Computed values

Crystal, Case, Functional, Remark, "Electronic adsorption energy ΔE_ads, exothermic negative [eV]"
O2 adsorbed on α-cristobalite SiO2(101) with 4.9 Si-CH3 per nm², "coverage 0.61 per nm², intact", HSE06-D3//r2SCAN+rVV10, "not checked against measurements; at best metastable, as a reacted form is lower in r2SCAN+rVV10", -0.07